Relaxed structures from a DFT study of the step HfCl3* → HfCl2* + Cl* (earlier: HfCl4 dissociates at its bond to Cl) on bare α-Al2O3(0001)

They can include metastable forms, forms that only their symmetry keeps from distorting, and reference structures, such as a clean host or a free molecule. Many lattices were held, and may come from another functional. Learned potentials proposed many of the starting structures, and made any amorphous part.

A slab (56 Al, 4 Cl, 1 Hf and 84 O atoms), relaxed in r2SCAN+rVV10 with the first 35 atoms held:
145
Lattice="12.5758 0 0 -6.2879 10.891 0 0 0 19" pbc="T T F"
Al 0.001 0 4.75
Al 8.085 1.556 4.75
Al 3.594 3.112 4.75
Al -0.897 4.668 4.75
Al 7.187 6.224 4.75
Al 2.696 7.78 4.75
Al -1.796 9.335 4.75
O 11.002 0.59 4.887
O 1.299 1.069 4.887
O 3.871 1.453 4.887
O 6.511 2.146 4.887
O 9.383 2.625 4.887
O -0.621 3.009 4.887
O 2.019 3.702 4.887
O 4.892 4.181 4.887
O 7.464 4.565 4.887
O -2.472 5.258 4.887
O 0.401 5.737 4.887
O 2.972 6.121 4.887
O 5.612 6.814 4.887
O -4.091 7.293 4.887
O -1.519 7.677 4.887
O 1.121 8.369 4.887
O 3.994 8.848 4.887
O 6.565 9.233 4.887
O -3.37 9.925 4.887
O -0.498 10.404 4.887
O 2.074 10.788 4.887
Al 5.39 1.038 5.752
Al 0.899 2.594 5.752
Al 8.984 4.149 5.752
Al 4.492 5.705 5.752
Al 0.001 7.261 5.752
Al -4.49 8.817 5.752
Al 3.594 10.373 5.752
Al 2.697 0.52 6.032
Al 10.784 2.079 6.027
Al 6.282 3.638 6.034
Al 1.799 5.182 6.027
Al -2.699 6.74 6.034
Al 5.395 8.296 6.032
Al 0.894 9.85 6.023
O 4.279 0.057 7.038
O 6.795 0.547 7.031
O 9.594 0.926 7.028
O -0.214 1.616 7.027
O 2.301 2.117 7.027
O 5.1 2.479 7.022
O 7.868 3.18 7.031
O 10.376 3.665 7.036
O 0.615 4.045 7.009
O 3.378 4.73 7.027
O 5.888 5.231 7.027
O 8.689 5.604 7.035
O -1.117 6.295 7.024
O 1.396 6.779 7.01
O 4.209 7.159 7.009
O 6.974 7.85 7.033
O -3.09 8.338 7.035
O -0.291 8.712 7.028
O 2.479 9.411 7.037
O 4.995 9.901 7.044
O -4.769 10.271 7.034
Al 0.019 0.011 7.928
Al 8.082 1.563 7.852
Al 3.599 3.117 7.937
Al -0.892 4.679 7.911
Al 7.176 6.228 7.941
Al 2.704 7.762 7.858
Al -1.8 9.321 7.924
Al 5.345 1.049 8.346
Al 0.935 2.599 8.317
Al -0.024 7.23 8.345
Al -4.484 8.818 8.339
Al 8.966 4.178 8.375
Al 4.494 5.683 8.366
Al 3.611 10.361 8.359
O 1.301 8.259 9.147
O 11.146 0.499 9.241
O 1.091 0.986 9.237
O 3.848 1.666 9.217
O 6.653 2.032 9.192
O 9.194 2.454 9.212
O -0.581 3.241 9.157
O 2.19 3.596 9.223
O 4.705 4.056 9.204
O 7.432 4.779 9.212
O -2.284 5.159 9.194
O 0.207 5.623 9.204
O 2.965 6.33 9.186
O 5.771 6.722 9.211
O 8.293 7.213 9.243
O 3.794 8.722 9.21
O 6.56 9.462 9.215
O -3.187 9.821 9.238
O -0.657 10.303 9.221
O 8.389 0.134 9.284
O -1.495 7.908 9.26
Al 10.865 2.169 10.023
Al 0.922 9.816 9.997
Al 5.41 8.297 10.135
Al 2.702 0.539 10.239
Al 1.778 5.166 10.234
Al 6.25 3.69 10.278
Al -2.722 6.712 10.264
Al 7.937 1.632 10.362
Al 2.635 7.694 10.374
Al 3.597 3.15 10.528
Al -0.954 4.673 10.509
Al 7.166 6.188 10.55
Al -1.785 9.345 10.512
Al 6.223 10.884 10.539
O 10.452 3.48 11.238
O -0.499 1.538 11.343
O 7.726 3.056 11.343
O 3.213 4.705 11.329
O 8.697 5.736 11.338
O 1.503 6.684 11.297
O 2.282 9.281 11.305
O 2.448 2.021 11.382
O 5.12 2.673 11.374
O 0.575 4.23 11.362
O 5.959 5.161 11.358
O -1.318 6.184 11.386
O 6.759 7.758 11.354
O -2.899 8.243 11.399
O -0.174 8.926 11.428
O 5.124 9.759 11.37
O -4.787 10.477 11.367
O -2.127 10.887 11.355
O 7.036 0.433 11.461
Al 0.85 2.571 11.549
O 4.104 7.457 11.489
Al -4.495 8.81 11.519
Al 5.368 1.082 11.912
Al -0.033 7.181 11.864
Al 8.983 4.129 11.989
Al 4.446 5.714 12.046
Al 3.847 9.105 12.274
Hf 1.15 9.845 12.947
O 2.932 9.71 13.638
Cl 0.287 7.741 14.041
Cl 5.823 0.575 14.082
Cl 9.082 4.008 14.104
Cl 4.379 5.974 14.152

A slab (56 Al, 4 Cl, 1 Hf and 84 O atoms), relaxed in rev-vdW-DF2 with the first 35 atoms held:
145
Lattice="12.5758 0 0 -6.2879 10.891 0 0 0 19" pbc="T T F"
Al 0.001 0 4.75
Al 8.085 1.556 4.75
Al 3.594 3.112 4.75
Al -0.897 4.668 4.75
Al 7.187 6.224 4.75
Al 2.696 7.78 4.75
Al -1.796 9.335 4.75
O 11.002 0.59 4.887
O 1.299 1.069 4.887
O 3.871 1.453 4.887
O 6.511 2.146 4.887
O 9.383 2.625 4.887
O -0.621 3.009 4.887
O 2.019 3.702 4.887
O 4.892 4.181 4.887
O 7.464 4.565 4.887
O -2.472 5.258 4.887
O 0.401 5.737 4.887
O 2.972 6.121 4.887
O 5.612 6.814 4.887
O -4.091 7.293 4.887
O -1.519 7.677 4.887
O 1.121 8.369 4.887
O 3.994 8.848 4.887
O 6.565 9.233 4.887
O -3.37 9.925 4.887
O -0.498 10.404 4.887
O 2.074 10.788 4.887
Al 5.39 1.038 5.752
Al 0.899 2.594 5.752
Al 8.984 4.149 5.752
Al 4.492 5.705 5.752
Al 0.001 7.261 5.752
Al -4.49 8.817 5.752
Al 3.594 10.373 5.752
Al 10.784 2.078 6.05
Al 1.799 5.182 6.048
Al 0.894 9.85 6.045
Al 2.697 0.52 6.054
Al 6.282 3.639 6.056
Al -2.699 6.74 6.056
Al 5.395 8.296 6.054
O -0.216 1.616 7.049
O 2.303 2.115 7.048
O 5.103 2.481 7.043
O 0.616 4.047 7.031
O 3.376 4.731 7.048
O 5.889 5.23 7.048
O -1.119 6.296 7.046
O 1.396 6.777 7.032
O 4.211 7.16 7.032
O 4.277 0.058 7.06
O 6.794 0.544 7.055
O 9.596 0.927 7.05
O 7.865 3.182 7.051
O 10.376 3.663 7.057
O 8.691 5.606 7.055
O 6.972 7.851 7.055
O -3.09 8.336 7.058
O -0.289 8.713 7.052
O 2.476 9.412 7.06
O 4.996 9.898 7.065
O -4.767 10.273 7.056
Al 8.08 1.565 7.882
Al -0.892 4.679 7.94
Al 2.703 7.761 7.89
Al 0.018 0.01 7.957
Al 3.599 3.118 7.966
Al 7.176 6.229 7.97
Al -1.8 9.322 7.955
Al 5.347 1.049 8.38
Al 0.935 2.599 8.352
Al 8.966 4.179 8.406
Al 4.494 5.683 8.399
Al -0.022 7.232 8.38
Al -4.484 8.818 8.376
Al 3.611 10.359 8.391
O 6.654 2.036 9.237
O 9.195 2.458 9.249
O -0.583 3.24 9.2
O 4.708 4.056 9.245
O -2.285 5.162 9.235
O 0.21 5.623 9.249
O 2.963 6.328 9.231
O 1.301 8.263 9.195
O 8.392 0.132 9.332
O 11.146 0.499 9.281
O 1.093 0.984 9.282
O 3.847 1.665 9.26
O 2.19 3.599 9.266
O 7.431 4.776 9.254
O 5.771 6.724 9.255
O 8.296 7.211 9.287
O -1.496 7.905 9.306
O 3.796 8.722 9.256
O 6.559 9.46 9.259
O -3.187 9.824 9.283
O -0.655 10.304 9.268
Al 10.86 2.165 10.073
Al 0.923 9.818 10.062
Al 5.408 8.297 10.191
Al 2.703 0.539 10.29
Al 6.253 3.688 10.328
Al 1.779 5.167 10.286
Al -2.723 6.712 10.314
Al 7.945 1.632 10.421
Al 2.64 7.697 10.434
Al 3.596 3.151 10.58
Al -0.956 4.67 10.562
Al 7.166 6.189 10.605
Al -1.783 9.346 10.569
Al 6.225 10.884 10.591
O 10.449 3.474 11.304
O -0.511 1.532 11.415
O 5.12 2.681 11.441
O 7.725 3.052 11.417
O 0.573 4.235 11.435
O 3.209 4.704 11.398
O 5.962 5.157 11.426
O 8.697 5.741 11.407
O 1.508 6.685 11.369
O 6.754 7.757 11.428
O 2.288 9.29 11.384
O 5.123 9.764 11.433
O -4.786 10.484 11.441
O -2.131 10.887 11.426
O 7.04 0.433 11.536
O 2.45 2.019 11.453
O -1.326 6.178 11.456
O -2.891 8.24 11.474
O -0.173 8.928 11.504
Al 0.845 2.569 11.64
O 4.109 7.454 11.564
Al -4.493 8.811 11.612
Al -0.036 7.175 11.947
Al 5.366 1.088 11.993
Al 8.984 4.132 12.077
Al 4.447 5.706 12.134
Al 3.858 9.108 12.366
Hf 1.148 9.847 13.034
O 2.935 9.711 13.74
Cl 0.276 7.741 14.137
Cl 5.833 0.594 14.179
Cl 9.093 4.012 14.204
Cl 4.387 5.964 14.254

A slab (56 Al, 4 Cl, 1 Hf and 84 O atoms), relaxed in PBEsol with the first 35 atoms held:
145
Lattice="12.5758 0 0 -6.2879 10.891 0 0 0 19" pbc="T T F"
Al 0.001 0 4.75
Al 8.085 1.556 4.75
Al 3.594 3.112 4.75
Al -0.897 4.668 4.75
Al 7.187 6.224 4.75
Al 2.696 7.78 4.75
Al -1.796 9.335 4.75
O 11.002 0.59 4.887
O 1.299 1.069 4.887
O 3.871 1.453 4.887
O 6.511 2.146 4.887
O 9.383 2.625 4.887
O -0.621 3.009 4.887
O 2.019 3.702 4.887
O 4.892 4.181 4.887
O 7.464 4.565 4.887
O -2.472 5.258 4.887
O 0.401 5.737 4.887
O 2.972 6.121 4.887
O 5.612 6.814 4.887
O -4.091 7.293 4.887
O -1.519 7.677 4.887
O 1.121 8.369 4.887
O 3.994 8.848 4.887
O 6.565 9.233 4.887
O -3.37 9.925 4.887
O -0.498 10.404 4.887
O 2.074 10.788 4.887
Al 5.39 1.038 5.752
Al 0.899 2.594 5.752
Al 8.984 4.149 5.752
Al 4.492 5.705 5.752
Al 0.001 7.261 5.752
Al -4.49 8.817 5.752
Al 3.594 10.373 5.752
Al 2.697 0.52 6.046
Al 10.783 2.079 6.042
Al 6.282 3.638 6.048
Al 1.799 5.183 6.04
Al -2.699 6.74 6.048
Al 5.395 8.296 6.046
Al 0.894 9.85 6.037
O 6.793 0.544 7.045
O 9.597 0.925 7.04
O -0.215 1.618 7.039
O 2.302 2.115 7.038
O 5.103 2.479 7.033
O 7.867 3.183 7.042
O 10.375 3.664 7.049
O 0.617 4.046 7.021
O 3.377 4.731 7.039
O 5.887 5.23 7.039
O 8.691 5.607 7.047
O -1.118 6.298 7.036
O 1.395 6.777 7.022
O 4.212 7.158 7.022
O 6.973 7.852 7.046
O -3.091 8.337 7.048
O -0.288 8.712 7.041
O 2.478 9.413 7.049
O -4.768 10.273 7.048
O 4.277 0.058 7.05
O 4.995 9.898 7.056
Al 0.016 0.012 7.945
Al 8.081 1.564 7.867
Al -0.892 4.68 7.926
Al 2.704 7.761 7.874
Al -1.799 9.321 7.94
Al 3.6 3.116 7.952
Al 7.174 6.229 7.957
Al 0.936 2.6 8.333
Al 5.346 1.049 8.365
Al 8.966 4.179 8.394
Al 4.493 5.682 8.385
Al -0.021 7.232 8.365
Al -4.485 8.819 8.355
Al 3.61 10.359 8.376
O 3.848 1.666 9.24
O 6.654 2.037 9.215
O 9.195 2.456 9.23
O -0.58 3.242 9.182
O 2.19 3.596 9.25
O 4.707 4.053 9.228
O 7.431 4.779 9.235
O -2.282 5.162 9.216
O 0.208 5.624 9.229
O 2.962 6.328 9.21
O 5.772 6.722 9.235
O 1.302 8.263 9.172
O 3.794 8.721 9.235
O 6.561 9.461 9.243
O -0.657 10.303 9.246
O 8.392 0.136 9.309
O 11.147 0.497 9.261
O 1.091 0.99 9.266
O 8.294 7.217 9.272
O -1.494 7.907 9.285
O -3.19 9.822 9.265
Al 0.924 9.82 10.035
Al 10.862 2.166 10.05
Al 5.405 8.295 10.172
Al 2.705 0.541 10.271
Al 6.254 3.689 10.309
Al 1.779 5.167 10.266
Al -2.72 6.712 10.294
Al 7.943 1.634 10.394
Al 2.637 7.697 10.407
Al -0.955 4.672 10.54
Al -1.782 9.345 10.543
Al 3.601 3.15 10.558
Al 7.164 6.188 10.581
Al 6.221 10.883 10.571
O 10.451 3.475 11.273
O 1.51 6.683 11.341
O 2.285 9.288 11.349
O -0.516 1.533 11.382
O 2.458 2.017 11.425
O 5.124 2.678 11.416
O 7.725 3.055 11.386
O 0.576 4.238 11.404
O 3.21 4.703 11.371
O 5.962 5.155 11.4
O 8.698 5.742 11.377
O -1.326 6.178 11.432
O 6.748 7.755 11.397
O -2.888 8.238 11.44
O 5.122 9.759 11.408
O -4.786 10.489 11.408
O -2.132 10.885 11.396
O 7.045 0.429 11.502
Al 0.849 2.567 11.541
O 4.107 7.455 11.53
Al -4.493 8.81 11.504
O -0.169 8.932 11.468
Al -0.034 7.181 11.902
Al 5.373 1.08 11.95
Al 8.985 4.134 12.039
Al 4.447 5.71 12.097
Al 3.849 9.101 12.33
Hf 1.146 9.84 12.992
O 2.925 9.7 13.698
Cl 5.837 0.57 14.127
Cl 0.28 7.753 14.086
Cl 9.095 4.014 14.157
Cl 4.39 5.991 14.206
